orthorhombic SbSc₂Se in #62; r2SCAN meta-GGA; formation enthalpy: -1.49 eV atom⁻¹
HgO in P3221; G0W0 with spin-orbit coupling; calculated band gap: 2.52 eV; vs measured: HgO (Pnma): band gap = 2.2 eV
LuNi4B in P6/mmm; r2SCAN+rVV10; bulk modulus B0: 189 GPa
YSeI in Pmmn; HSE06 hybrid DFT; calculated band gap: 3.06 eV
tetragonal Al₂GeN₄Zn in #121; first-order quasi-harmonic phonons in HSE06 (with r2SCAN's k-mesh correction); quasi-harmonic atomic volume at room temperature (HSE06): 10.94 Å3/atom; fraction of the positive expansion contribution compensated by NTE modes (mode Grüneisen parameter γi < 0) at room temperature, calculated with HSE06: 2 %
Ga2Si2O7 in C2/m; r2SCAN meta-GGA; crystal density: 4.46 g cm⁻³; E_hull (compound itself excluded from the hull): 58 meV atom⁻¹; atomisation energy per atom: 5.68 eV atom⁻¹
pyrite-type MgSe2 in Pa-3; DD-RSH-CAM with spin-orbit coupling; calculated Eg^dir − Eg (DD-RSH-CAM): 0.22 eV
orthorhombic CaCdPd in #62; r2SCAN meta-GGA; net magnetization: 0.00 Bohr magnetons per atom